Computed values

Formula, Space group, System, Theory, Remark, Result
hexagonal GeSb2Te4, -, -, rVV10, -, volume 32 Å³ per atom
Hf2RuNi, "Immm, orthorhombic", -, PET-OMat-S (machine-learned potential), -, transverse speed of sound in a polycrystal 2.029 km/s; elastic Debye temperature 266.4 K
InGaPAs, "P3m1, trigonal", +5.4% shear deformation between [1-100] and [11-20], PBE0, "doubtful: the step to a band edge, which was taken from another method's bands, may not hold here", calculated smallest direct gap 0.570 eV
t-LaNbO4, -, "(001) biaxial strain, ε = -0.75%", GGA-PBE, doubtful, hole mass (harmonic mean over directions) 2.169 m_e
HfTaNb2N4, "P2/m, monoclinic", -, r²SCAN, -, shortest distance from Hf to its first shell of neighbours 2.195 Å; longest distance from Hf to its first shell of neighbours 2.198 Å
Bi3SbSe6, -, 2D sheet, PW91, doubtful, ionization potential 5.7 eV
CaMn3Ni4O12, Im-3, -, r²SCAN, -, largest spin moment on one atom 3.770 μB
GeSe2O6, P21/c, -, SevenNet-l3i5 (machine-learned potential), -, energy of formation -1.0 eV per atom
Mg2Zn3O5, Imm2, -, SevenNet-l3i5 (machine-learned potential), -, volume 12 Å³ per atom
Cu7Zn, "P2/m, monoclinic", -2% [100] uniaxial strain, GFN1-xTB (tight binding), -, volume 15 Å³ per atom
Ce3Sn, "Pm-3m, cubic", -, GGA-PBE, -, density of states within about 0.2 eV of the Fermi level 2.970 states/eV per atom; mean Fermi velocity 1.474 10⁵ m/s; spin polarisation near the Fermi level 38.40 %; largest spin moment on one atom 0.814 μB
RbCdSb, "P4/nmm, tetragonal", -, PET-OMAD-S (machine-learned potential), without LO-TO splitting, top optical phonon 138 cm⁻¹